DFT results

In experiments on unstrained SiC (phase not stated), the electron mass is 0.6 m_e. We ran PBEsol on 24R-SiC (space group R3m) (+3% biaxial strain in the (0001) plane, other dimensions held) and found that its electron effective mass is 0.41 m₀.